First-principles data

| Formula | Symmetry | System | Method | Remark | Result |
|---|---|---|---|---|---|
| Ti$_{2}$Ag(1 0 1) surface | I4/mmm, tetragonal | thickness t = 5.6 Å | DFT (r2SCAN) | - | workfunction 3.51 eV |
| Mn2CoNi | I-4m2 | (100) surface, 3.5 Å film | hybrid DFT (HSE06) | - | density of states N(E) averaged over approximately E$_{F}$ ± 0.2 eV 0.247 states/eV per atom; spin polarisation of the electronic states near the Fermi level -11.60 %; maximum local spin moment 4.233 μ_B |
| ReAl12 | Im-3 | - | DFT (r2SCAN) | - | density of states N(E) averaged over approximately E$_{F}$ ± 0.4 eV 0.225 states/eV per atom |
| Ba3In2P4 | C2/m | - | SevenNet-0 (machine-learned potential) | - | formation energy from the elements -0.82 eV atom⁻¹ |
| SrCuO$_{4}$ | P$\bar{1}$, triclinic | - | DFT (PBEsol) | - | Debye temperature Θ$_{D}$ from the average sound velocity 343.9 K |
| MnFeCo$_{2}$ | I$\bar{4}$m2, tetragonal | nickel incorporated on the cobalt sublattice (Ni$_{\mathrm{Co}}$) (site 2 of 2), x_Ni = 10% | DFT (PBEsol) | doubtful | unit-cell edge length a 3.472 Å; cell parameter along the c axis 6.966 Å; average bond length at the dopant site (12 nearest neighbors) 2.470 Å; change in cell volume per atom 0.207 % |
| AuCa2N | Cmcm, No. 63 | (110) surface, 10.3 Å film | r2SCAN+D4 | - | IP 2.52 eV |
| CaZrIr$_{2}$Al(1 0 0) surface | I$\bar{4}$m2, tetragonal | thickness t = 8.4 Å | DFT (LDA) | - | workfunction 3.27 eV |
| thortveitite-type indium pyrosilicate | - | rhodium incorporated on the indium sublattice (Rh$_{\mathrm{In}}$), 1 of 8 replaced | r2SCAN+D3(BJ)-ATM | - | energy of substitution 3.52 eV |
| CrRh$_{2}$Ni$_{5}$ | Pbam, orthorhombic | neutral chromium on the nickel site (Cr$_{\mathrm{Ni}}$) (site 2 of 3), 32-atom supercell | hybrid DFT (HSE06) | - | density of states N(E) averaged over approximately E$_{F}$ ± 0.4 eV 0.746 states/eV per atom |
| KHCl$_{2}$ | C2/m, monoclinic | - | hybrid DFT (HSE06) | - | unit-cell edge length a 8.529 Å; b lattice parameter 4.924 Å; cell parameter along the c axis 6.641 Å; volumetric mass density 1.462 g/cm3; ⟨d$_{NN}$⟩ 1.960 Å; average distance d$_{avg}$ from K to the 6 nearest atoms 3.192 Å |
| MgAu$_{2}$Bi | P4/mmm, tetragonal | - | hybrid DFT (HSE06) | doubtful: it includes the strain energy of another functional's geometry | formation energy from the elements -0.27 eV atom⁻¹ |